LuCuSi (P63/mmc), Y substituting for Lu, 1 in 8 by r2SCAN => density of states within about 0.4 eV of the Fermi level 0.342 states/eV per atom
Y₃PdIn₅ (#157), neutral palladium interstitial, 27-atom simulation cell by PBEsol => density of states within about 0.4 eV of the Fermi level 0.357 states/eV per atom
HfTa₅W₆ (#12), neutral oxygen interstitial defect, 24-atom simulation cell by HSE06 => density of states within about 0.4 eV of the Fermi level 0.563 states/eV per atom
Ta₃Nb₂TiC₆ (#1), neutral antisite titanium on the niobium sublattice (site 1 of 2), 24-atom simulation cell by HSE06 => density of states within about 0.4 eV of the Fermi level 0.272 states/eV per atom
Cu3SbSe4 (I-42m), Hf substituting for Sb, 1 in 4 by PBEsol => density of states within about 0.4 eV of the Fermi level 0.418 states/eV per atom
TcBr₃ (#59), neutral technetium vacancy defect, 32-atom simulation cell by r2SCAN+rVV10 => density of states within about 0.4 eV of the Fermi level 0.947 states/eV per atom
Pd₉Al₂Bi (#123), cadmium substituting for bismuth, 1 out of 4 by HSE06 => density of states within about 0.4 eV of the Fermi level 0.319 states/eV per atom
Y2MnGa8 (Cmmm) by r2SCAN => density of states within about 0.4 eV of the Fermi level 0.387 states/eV per atom, spin polarisation near the Fermi level -15.80 %, largest spin moment on one atom 3.006 μB
Ni9ZnSi2 (P4/mmm) by optPBE-vdW => density of states within about 0.4 eV of the Fermi level 0.942 states/eV per atom, spin polarisation near the Fermi level -16.38 %, largest spin moment on one atom 0.266 μB
UNi₂Al₃ (#65), neutral aluminum vacancy defect (site 1 of 2), 36-atom simulation cell by rVV10 => density of states within about 0.4 eV of the Fermi level 0.996 states/eV per atom, net spin moment of the cell 0.000 μB, largest spin moment on one atom 1.622 μB
Ti2Mo2S7Te (P3m1), Bi substituting for Ti (3-fold site), 1 in 8 by r2SCAN+D3(BJ) => density of states within about 0.4 eV of the Fermi level 0.305 states/eV per atom, spin polarisation near the Fermi level 7.21 %, largest spin moment on one atom 0.302 μB
Ti₃Mo₂Si₃C₈ (#156), gallium substituting for silicon (site 1 of 3), with 11.1% gallium by r2SCAN => density of states within about 0.4 eV of the Fermi level 0.324 states/eV per atom
TiMo₃S₂Se₆ (#8) by r2SCAN+D3(BJ) => density of states within about 0.4 eV of the Fermi level 0.291 states/eV per atom
V2WTa2C5 (R3m), neutral W-on-Ta antisite (site 1 of 2), 40-atom cell by SOGGA (remark: doubtful: the cells may differ in a second way, such as a distortion that only some of them made, so their differences needn't come from the stated change) => density of states within about 0.4 eV of the Fermi level 0.454 states/eV per atom
Ba2ZnSi3 (Fmmm), neutral Si vacancy (site 1 of 2), 24-atom cell by r2SCAN+SOC => density of states within about 0.4 eV of the Fermi level 0.491 states/eV per atom
Zr₇C₃N₄ (#8) by SOGGA => density of states within about 0.4 eV of the Fermi level 0.242 states/eV per atom
IrAl₃ (#194) by HSE12s+SOC => density of states within about 0.4 eV of the Fermi level 0.179 states/eV per atom
La₂Pd₃Zn₄Al (#115), neutral antisite lanthanum on the palladium sublattice (8-fold site), 30-atom simulation cell by PBEsol => density of states within about 0.4 eV of the Fermi level 0.542 states/eV per atom
Cu8GaAl2 (P-1) by r2SCAN => density of states within about 0.4 eV of the Fermi level 0.254 states/eV per atom
CaLaBi₆ (#123), arsenic substituting for bismuth (next to 8 Bi and 4 Ca), 1 out of 24 by LDA => density of states within about 0.4 eV of the Fermi level 0.565 states/eV per atom
bilayer nickelate La₃Ni₂O₆ by PBEsol => density of states within about 0.4 eV of the Fermi level 0.472 states/eV per atom
IrSn (P-3m1), Pb substituting for Ir, 1 in 18 by r2SCAN+SOC => density of states within about 0.4 eV of the Fermi level 0.442 states/eV per atom
NiCu₃ (#123), neutral antisite nickel on the copper sublattice (next to 12 Cu), 32-atom simulation cell by r2SCAN+rVV10 => density of states within about 0.4 eV of the Fermi level 0.750 states/eV per atom
PtNiSi₂ (#11) by LAK => density of states within about 0.4 eV of the Fermi level 0.295 states/eV per atom
Heusler NbCo₂Al, iridium substituting for cobalt, 1 out of 16 by optB88-vdW => density of states within about 0.4 eV of the Fermi level 0.579 states/eV per atom, spin polarisation near the Fermi level -0.99 %, net spin moment of the cell 15.85 μB, largest spin moment on one atom 1.061 μB
Sr₂PtNi₃Sb₄ (#115), neutral antisite platinum on the antimony sublattice (site 2 of 3), 30-atom simulation cell by BEEF-vdW => density of states within about 0.4 eV of the Fermi level 0.606 states/eV per atom
MoVS3Se (P3m1) by r2SCAN+D3(BJ) => density of states within about 0.4 eV of the Fermi level 0.169 states/eV per atom, spin polarisation near the Fermi level -29.66 %, largest spin moment on one atom 1.074 μB
Pb₂TiNbO₆ (#225) by rVV10 => density of states within about 0.4 eV of the Fermi level 0.282 states/eV per atom
Ti₄C₃S (#194), fluorine substituting for carbon (site 2 of 2), with 16.7% fluorine by r2SCAN => density of states within about 0.4 eV of the Fermi level 0.419 states/eV per atom
Hf₃Ti₄N₇ (#166), hydrogen substituting for nitrogen (site 4 of 4), with 14.3% hydrogen by r2SCAN-L => density of states within about 0.4 eV of the Fermi level 0.405 states/eV per atom
PtPd₆Ag (#225) by PBEsol => density of states within about 0.4 eV of the Fermi level 1.339 states/eV per atom
La₄Au₃Pb (#25) by HSE06 => density of states within about 0.4 eV of the Fermi level 0.767 states/eV per atom